DFT results

diffusion of the Ti self-interstitial along the (131) twin boundary in C54 TiSi2, with a the shortest axis and c the longest
functional: RPBE
remark: not checked against measurements
point-defect segregation energy from bulk TiSi2 (negative if exothermic): -0.89 eV

rutile-type TiO2 with 2 Sc and 1 W substituted on the Ti sublattice per 16-formula-unit cell, most stable ordering identified (Cm), optimized at zero stress, undistorted rutile axes labeled so that a ≤ b
functional: r2SCAN+rVV10
remark: not checked against measurements; the rutile cell can't hold a distortion that may lower it; functionals disagree on how polar it is; undoped rutile TiO2 comes out much too soft; includes local shifts around the defects
site-averaged Ti polar displacement δa: 0.015 angstrom
polar displacement parallel to b averaged over titanium sites: 0.015 angstrom
mean Ti polar displacement along the c axis: 0.028 angstrom

amorphous mixed oxide of indium, gallium and zinc in the atomic proportions 5:1:6, O atom (bonded to 4 Zn; 3.21 Å from the defect) at an O vacancy holding one H (charge +1; as H on metal; the missing O was bonded to 2 In and 2 Zn; nearest metals Zn at 1.7 Å, In at 2.0 Å, In at 2.6 Å, Zn at 2.8 Å and Zn at 3.0 Å)
functional: DFT-r2SCAN
remark: not checked against measurements; a learned potential made the glass; without the cell's charged background, about 0.2 eV higher per unit of positive charge; with the core hole its sign may differ
initial-state O 1s binding energy relative to the average for oxygen in the defect-free film: 0.07 eV
O 1s binding energy shift in the initial-state approximation, relative to the same atom without the defect: 0.12 eV

amorphous Ga-Zn oxide (Ga:Zn = 1:2), O atom (bonded to 4 Zn; 2.69 Å from the defect) at interstitial H (charge -1; as a hydroxyl; nearest metals Zn at 2.4 Å, Zn at 2.5 Å, Zn at 2.6 Å, Zn at 2.6 Å and Ga at 3.2 Å)
functional: LAK on r2SCAN geometries
remark: such values missed their lab check; a learned potential made the glass; metals trap two of the electrons, and in HSE06 such forms are almost never as stable as charge +1; includes a lasting rearrangement of the glass; the sign means little, as η is near 1
C_Q(¹⁷O): 2.78 MHz

amorphous In-Ga-Zn oxide (In:Ga:Zn = 2:1:3), O atom (neighbours Zn at 1.92 Å (which has 4 O), Zn at 1.95 Å (4 O), In at 2.23 Å (6 O), Zn at 2.37 Å (5 O)), defect-free, quenched sample 7, 1 eV broadening, energy scale calibrated to ZnO's measured peak
functional: r2SCAN with half a core hole
remark: not checked against measurements; a learned potential made the glass
absolute height of the 1st of 2 peaks in the oxygen K-edge absorption spectrum: 1.14 Mb
oxygen K-edge photoabsorption cross section at peak 2 of 2: 0.93 Mb

Mg3CdTe4 (space group P-43m), Mo on Cd's site, an ordered alloy, with the pure elements as reservoirs
functional: r2SCAN+rVV10 with HSE06 band edges
remark: not checked against measurements
formation energy ΔEf with the Fermi level at the center of the bandgap: 3.37 eV
lowest-formation-energy charge state at midgap: 1 e

dicobalt silicide (space group Pnma), randomly distributed Co_Si substitutional defects, defect concentration 36% on the Si sublattice, 12.0 per 100 sites overall, FM starting configuration
functional: r2SCAN on PBEsol geometries
remark: any ferromagnetism of this host is weak, and may not be real; this functional tends to overestimate metals' moments
mean absolute value of the on-site magnetic moments mi: 1.10 μ_B
largest absolute magnetic moment on any atom: 2.04 μ_B

ZrO2(-111) (monoclinic, clean surface), ordered monolayer of the sulfonic acid C10H5F17O3S (R-SO3H → RSO3* + H*, R = 1H,1H,2H,2H-perfluorodecyl, H* on a surface anion)
functional: BEEF-vdW on rev-vdW-DF2 geometries
remark: this kind of calculation missed its lab check
packing density with the lower energy per molecule (2.25 vs. 3.38): 2.25 molecules/nm²

clean NiSi(010) slab (Miller indices referred to the Pnma cell with b shortest), C atom (bonded to 3 H and Si; one of 6 alike) of intact adsorbed SiMe3(NHSiMe3), θ = 0.44 nm⁻²
functional: r2SCAN ΔSCF on r2SCAN+rVV10 geometries
remark: not checked against measurements; the thin slab distorts; the surface is metastable, as it has a lower form; at best metastable, as a reacted form is lower
core-level C 1s binding-energy shift (relative to C bonded to 3 H and Si in gaseous SiMe3(NHSiMe3), after adding the adsorbate-free surface's work function): -0.78 eV
initial-state part of the C 1s shift (relative to C bonded to 3 H and Si in gaseous SiMe3(NHSiMe3), after adding the adsorbate-free surface's work function): 1.60 eV
final-state (screening) part of the C 1s shift (relative to C bonded to 3 H and Si in gaseous SiMe3(NHSiMe3), after adding the adsorbate-free surface's work function): -2.38 eV

pristine (111) facet of Rh, ordered monolayer of the alcohol C12H26O (R-OH → RO* + ½ H2, R = dodecyl), 5.36 molecules/nm², 1 per cell
functional: r2SCAN+rVV10 on rev-vdW-DF2 geometries
remark: this kind of calculation missed its lab check; such changes were mostly too negative
WF shift vs. uncoated substrate: -1.58 eV

pristine aluminum (111) substrate, Co atom (bonded to 4 C, and to 3 Al of the surface) of intact adsorbed CoCp(CO)2, θ = 0.91 nm⁻²
functional: PBEsol ΔSCF on r2SCAN+rVV10 geometries
remark: its lab check passed, but had no case like this; partly dissociated, with a bond stretched by over 18%; its calibration, in a metal, may not carry over; less sure for a transition metal in a compound
binding energy of the Co 2p3/2 photoemission line (zero at the Fermi level, calibrated using one measured line): 779.37 eV

amorphous mixed oxide of indium, gallium and zinc in the atomic proportions 1:2:1, O atom (bonded to 1 In and 2 Ga; 3.09 Å from the defect) at an O vacancy (charge 0; the missing O was bonded to 2 In and 1 Ga; nearest metals Zn at 1.5 Å, Ga at 1.8 Å, In at 2.2 Å, In at 2.4 Å and In at 3.7 Å)
functional: LAK on r2SCAN geometries
remark: such values missed their lab check; a learned potential made the glass
C_Q(¹⁷O): 5.45 MHz

As dangling bond backed by one each of As, Ga and In, with an Cl atom added, near the interface of Al2O3 on As-terminated In0.5Ga0.5As(001), 1.3 Å deep in In0.5Ga0.5As, measured from interface 2, its As-terminated (001) bottom face adjoining Al2O3
functional: DFT-r2SCAN
remark: one site in one model; one charge is only metastable; a lower structure may be missing; the passivant also bonds to other atoms; a nearby site is lower; a lower state of another sort isn't counted; the carrier is trapped on other atoms nearby; the same calculation in HSE06 missed its lab check
+1/0 trap level above the In0.5Ga0.5As valence band edge: -0.11 eV

HfO2 on In2O3 (both amorphous), added F atom (bonded to 1 In at 2.21 Å and 2 Hf at 2.28 to 2.35 Å; 2.3 Å into the amorphous HfO2 from the interface) at an O vacancy with added F (charge +1; 2.3 Å into the amorphous HfO2 from the interface) in a stack
functional: PBEsol ΔSCF on HSE06 geometries
remark: atoms' shifts narrowly missed their lab check; one small model of the interface
F 1s core-level binding energy referenced to the a-In2O3 VBM (calibrated against one experimental line): 683.60 eV

transition state of the gas-phase abstraction Sc(MeCp)3 + CH3 → Sc(cyclo[C(CH2)CHCHCHCH])(MeCp)2 + CH4, doublet reaction channel
functional: ωB97X-D3(BJ)
distance between the C and H atoms of the bond being broken: 1.29 angstrom
Mayer bond order of the breaking C–H bond: 0.57
forming C–H bond length: 1.42 angstrom
Mayer bond index for the forming C-H bond: 0.47

initially bare α-MoO3(010), after adsorbing 3.1 HCl per nm², removal of one surface atom as H2O(g), 1.29 nm² cell
functional: rev-vdW-DF2//r2SCAN+rVV10
remark: not checked against measurements; a rebuilt layer, which a real surface needn't reach; an upper bound; the slab may be too thin
removal energy at the easiest site found, with any ligands taken from the surface: 1.04 eV